| Formula | Space group | System | Method | Remark | Result |
|---|---|---|---|---|---|
| ordered Sn<sub>0.5</sub>Ge<sub>2.5</sub>Pb | Pmm2 | uniaxial strain ε = -2.25% along [001] | r2SCAN | - | lattice parameter a 4.297 Å; length of lattice vector b 8.733 Å; c 6.059 Å; density 6.546 g/cm³; ⟨d<sub>NN</sub>⟩ 2.570 Å; smallest first-neighbour distance of lead 2.697 Å |
| CuNi<sub>5</sub> | P-6m2 | (0001) biaxial strain, ε = -0.75% | r2SCAN | - | net spin moment 0.57 Bohr magnetons per atom |
| Sr<sub>2</sub>NaKCl<sub>6</sub> | R3 | (10-10) biaxial strain, ε<sub>∥</sub> = -2.4%, ε<sub>⊥</sub> = 0 | PBEsol | - | calculated direct gap E<sub>g</sub>,dir 5.359 eV |
| ordered Ti<sub>2</sub>In<sub>0.5</sub>Ga<sub>0.5</sub> | C2/m | - | SevenNet-0 (machine-learned potential) | doubtful: it relaxed to a cell whose proportions differ from the given one's by over 8% | volume 17.6 Å3/atom |
| Pb2ZrTiO6 | P4/mmm | - | r2SCAN | - | calculated direct gap E<sub>g</sub>,dir 2.032 eV |
| In<sub>6</sub>Mg<sub>2</sub>SrBa | C222 | (001) biaxial strain, ε = -3% | HSE06 | - | volume 27.7 Å3/atom |
| NbZrSTe3 | P3m1 | on the lattice of NbPtSTe3 | LDA | - | density of states N(E) averaged over approximately E<sub>F</sub> ± 0.2 eV 0.768 states/eV per atom |
| In<sub>3</sub>AuSb<sub>2</sub>Te<sub>2</sub> | P-4m2 | - | PET-MAD-S 1.6 (machine-learned potential) | without LO-TO splitting | highest-frequency Γ mode without LO–TO splitting 177 cm⁻¹ |
| Hf<sub>2</sub>NbCr<sub>3</sub>N<sub>6</sub> | P3m1 | 10 GPa | HSE06 | - | density of states N(E) averaged over approximately E<sub>F</sub> ± 0.4 eV 0.163 states/eV per atom; spin polarisation of the electronic states near the Fermi level -36.83 %; maximum local spin moment 2.640 μ_B |
| Zn<sub>5</sub>CdTe<sub>6</sub> | P3m1 | - | PBEsol | - | volume 28.9 Å3/atom |
| BaGaO3 | Pm-3m | - | PBEsol | - | E<sub>form</sub> -2.01 eV atom⁻¹ |
| Al<sub>5</sub>CuCo | R3m | - | PBEsol | - | net spin moment 0.07 Bohr magnetons per atom |